According to AM05, neutral gold on the antimony site (site 3 of 3) in Au5Sb3 in No. 25 (32-atom cell, Au-rich) (remark: doubtful: it includes the strain energy of another functional's geometry) has a formation energy E_f of 0.5 eV. At the LDA level, Bi substituting for Te (site 1 of 2) in Mg3Zn3Se4Te2 in P3m1 (1 in 6) (remark: doubtful: the moment doesn't fit the electron count, so bands are partly filled on this k-mesh) shows a theoretical occupied-unoccupied gap of 0.000 eV. At the r2SCAN level, a neutral W vacancy in WPdNi4 in F-43m (24-atom cell, from the pure elements) shows a formation energy E_f of 2.8 eV. According to PBEsol, HfPt4Ni3 in C2/m (remark: doubtful) has a M_tot per cell of 4.937 μB. At the rVV10 level, neutral tellurium on the selenium site (site 3 of 8) in ZrHf4Se8Te2 in No. 156 (45-atom cell, from the pure elements) shows a formation energy E_f of 0.8 eV. According to r2SCAN+rVV10, a neutral nitrogen vacancy (next to 1 Ga) in Ga2In2N3As in No. 160 (32-atom cell) has a N(E) within ~0.4 eV of EF of 0.119 states/eV per atom. At the rev-vdW-DF2 level, the MoWLa2C3(010) surface in No. 8 (3.4 Å film) (remark: doubtful: it includes the strain energy of another functional's geometry) shows an E_surf of 1.8 J m⁻². According to HSE12s, the Au2SmSi2(100) surface in No. 139 (4.3 Å film) has a theoretical electronic band gap of 0.0 eV. According to revTPSS, CsAg3Se2 in C2/m (remark: doubtful: it includes the strain energy of another functional's geometry) has a ΔEf of -0.4 eV per atom. At the r2SCAN level, the AlFeRuTa(110) surface in No. 216 (12.7 Å film) (remark: doubtful: the cells may be in different spin or electronic states, so their differences needn't come from the stated change) shows a workfunction of 4.6 eV. At the HSE06 level, the AlCuPt4Co2(010) surface in No. 8 (5.4 Å film) shows a theoretical electronic band gap of 0.0 eV. According to vdW-DF-cx, a neutral O interstitial in Mg3PtPd2Zn3 in P-62m (27-atom cell) has a N(E) within ~0.4 eV of EF of 0.300 states/eV per atom. According to r2SCAN+D3(BJ), ReMoTaSe6 in No. 8 has an effective mass of electrons of 0.93 mₑ. According to MS1, MoSrO3 in No. 74 has a N(E) within ~0.4 eV of EF of 0.389 states/eV per atom. According to HSE06, an iron substitutional on copper in 2H-CuScO2 in No. 194 (1 in 8) (remark: doubtful: the run may have ended in a false, metastable or unconverged electronic or spin state) has a theoretical widest band gap in the vicinity of the Fermi level of 1.021 eV and a theoretical occupied-unoccupied gap of 0.000 eV. In experiments on undoped CuScO2 (phase not stated), the optical gap is 3.3 eV. According to r2SCAN-L, an antimony substitutional on tellurium (site 4 of 5) in Sc2Ge2Te5 in No. 160 (1 in 20) has a N(E) within ~0.4 eV of EF of 0.204 states/eV per atom.